Simulation summary

At the r²SCAN level, a (100) slab of GaCd7Mg23CuO32 (P1, #1) shows a specific surface energy of 1.28 J m-2.
At the r²SCAN level, Zr12C8S5 (R3m) shows a theoretical density of 5.83 g/cm3, an energy relative to competing phases of 71 meV/atom, an atomisation energy per atom of 7.09 eV per atom and a DOS at EF of 0.30 per eV per atom.
According to r2SCAN+rVV10, with faces that a learned potential relaxed and DFT didn't, Cu4Be3Sn (P4/nmm) has an E_f (5 nm NP, from slabs relaxed by MLIP, not DFT) of 0.116 eV per atom.
At the RPBE level, a (0001) slab of Mg2Y2Si2Te (P6_3/mmc, #194) shows a ΔE_N (RPBE) of 0.61 eV.
According to r²SCAN, Ba4CaYW4N12 (Cmmm) has a cell volume per atom of 15.2 A^3/atom.
At the evGW0 from r2SCAN level, GeO5S (C2/c, #15) shows a minimum direct band gap (evGW0) of 7.23 eV.
At the r2SCAN+U level, NiLa4O8 (Cmmm, #65) shows an elongation ratio of the Wulff shape of 1.06, a particle flatness (Wulff model) of 1.04, a surface area fraction of the dominant form on the equilibrium crystal shape of 35 %, an average surface energy γ_avg of the Wulff particle of 0.91 J m-2, an energy of formation for a particle 5 nanometres in size of -2.969 eV per atom and an equilibrium morphology sphericity of 0.93.
At the r²SCAN level, the (130) surface of AlHfTaO6 (Pbcn) shows an IP of 7.12 eV.
According to r2SCAN+rVV10, CoNdSi (P4/nmm, #129) has a G-modulus of 44 GPa and a modulus of elasticity in tension of 110 GPa.
At the DD-r2SCANH with spin-orbit coupling level, Bi3Li4SbSe8 (R-3m, #166) shows a theoretical VBM–CBM gap of 1.46 eV.
According to r²SCAN, Mg2Cu2Li2PH4Br9 (P1, #1) has a theoretical density of 3.30 g/cm3, an energy relative to competing phases of 32 meV/atom and an atomisation energy per atom of 2.93 eV per atom.
According to r²SCAN, Sm4Ru7Ge6 (Im-3m) (remark: 4f moments left out) has a net spin moment of 0.00 μB per atom.
According to r²SCAN, Mo6LaTe8 (R-3, #148) has a ΔHf of -0.51 eV per atom.
At the r2SCAN+rVV10 level, H3OCdI2Cl (P-3m1, #164) shows a ΔHf of -0.84 eV per atom.
At the r2SCAN+rVV10 level, SnCs6O (C2/m, #12) shows a max. atomic moment of 0.50 μB, a net magnetization of 0.00 T, a magnitude of the spin polarization at the Fermi level of 0.00 % and a ferromagnetic stabilization energy relative to the lowest competing magnetic order of -28 meV per magnetic atom.
At the HSE level, TlIn2Ga2O6(AsO4) (R-3) shows a theoretical direct gap Eg^dir of 2.61 eV and a theoretical Eg^SOC of 2.52 eV.